Calculated properties

With HSE06, we obtain for an N dangling bond (backed by two Ga and one Al) with added F near the interface of Si3N4 on the polar faces of Al0.25Ga0.75N (1.1 Å into the Al0.25Ga0.75N from interface 2, the N face, (000-1), of Al0.25Ga0.75N against Si3N4) (remark: one site in one model; the site was built around H, so may be tight; a lower structure may be missing; not checked against measurements) a binding energy Eb referenced to an isolated F atom, positive for a bound state, with the defect charge unchanged at 0 of 2.48 eV and a BE w.r.t. free F atom (positive = bound, midgap EF in Al0.25Ga0.75N) of 2.14 eV.
With harmonic transition-state theory on r2SCAN+rVV10//rev-vdW-DF2, we obtain for the reaction cyclo[CH(CH2CH3)CH2CH2CH2CH2]* → cyclo[C(CH2CH3)CH2CH2CH2CH2]* + H* on Al/Ru-terminated RuAl(110) (remark: the same calculation in rev-vdW-DF2 missed its lab check on barriers; the slab's lower magnetic state isn't used) a log10(k1/s⁻¹), forward step, T = 200 °C of 3.6, a log10(k1/s⁻¹), forward step, T = 300 °C of 5.2, a log10(k1/s⁻¹), forward step, T = 400 °C of 6.3, a lg(k_rev/s⁻¹) at 300 °C, site-normalised, unit coverages of 5.1 and a log10 of the reactive sticking probability at 300 °C of -2.2.
With r2SCAN+rVV10, we obtain for a loss peak (mostly the antisymmetric C-H stretch of CH3 bonded to C) in the infrared difference spectrum (after less before, reacting groups only, field normal to the surface, 20 cm-1 line width) of the step N-Hf(NH2)(NEtMe)2* + NH3 → N-Hf(NH2)2(NEtMe)* + HNEtMe (earlier: Hf(NEtMe)4 binds at N-H and loses NEtMe as HNEtMe, then NH3 replaces the grafted group's NEtMe with NH2, releasing HNEtMe) on β-Si3N4(0001) surface terminated with 6.0 NH2 and 6.0 NH per nm² (lateral cell size 1.5 nm²) (remark: not checked against measurements; the product may have lower forms) an IR int. loss (normalized per cell, height-matched single line) of 22 km/mol.
With PBEsol, we obtain for the band of the Si-O stretch of OH bonded to Si (mixed with the bend of OH bonded to Si; motion of the slab's own bonds; the lower in wavenumber of 2 such; one mode per cell) at the reacting site after the step O-SiMe3* + SiH2Cl2 → O-SiH2Cl* + SiMe3Cl (earlier: SiMe3(NMe2) binds at O-H and loses NMe2 as HNMe2) on α-cristobalite SiO2(101) surface with 4.9 single silanol groups per nm² (lateral cell size 1.6 nm²) (remark: not checked against measurements; the product may have lower forms; rough, from few k-points) an IR intensity per cell summed over both in-plane directions of 230 km/mol.
With ωB97X-D3(BJ), we obtain for the gas-phase ligand exchange SiH3N(CH3)2 + SiH(CH3)3 → SiH4 + Si(CH3)3(N(CH3)2) a 298 K reaction entropy at 1 bar of -22.3 J/(mol K) and a zero-point energy correction to the reaction enthalpy of -4.5 kJ/mol.
Calculations on dimethylaminotrimethylsilane adsorbed on the bare (110) surface of GaP (molecular adsorption, coverage 0.80 nm⁻²) with r2SCAN+rVV10 yield a surface deformation energy of 0.46 eV, an adsorbate deformation energy of 0.30 eV, an interaction energy (E_int) of the distorted fragments, adsorbate and surface of -1.87 eV and a non-local van der Waals contribution to the adsorption energy of -0.48 eV.
With HSE06 on r2SCAN+rVV10 geometries, we obtain for zinc blende AlN with Be on 25% of the cation sites and Si on 25% of the cation sites (stress-free, one quasi-random Al24Be12Si12N48 cell) (remark: not checked against measurements) an energy difference from the wurtzite phase, E − E_wurtzite of 16.7 meV per formula unit.
With HSE06, we obtain for a sulfur–tantalum defect pair (SO–TaHf) in monoclinic HfO2 (P2_1/c, No. 14) (ground-state configuration in each charge state) (remark: not checked against measurements) a relaxation volume in charge state +1 with the Fermi level at the valence band maximum of 1.0 Å^3, a trace of the relaxation volume tensor for q = +1, EF at the CBM of 1.1 Å^3, a strain derivative of the defect formation energy, dE_f/dε, for biaxial tension in the (001) plane, q = +1, EF at the VBM of -187 meV/% and a dE^f/dε under [100] uniaxial tension, charge state +1, EF = EV of 37 meV/%.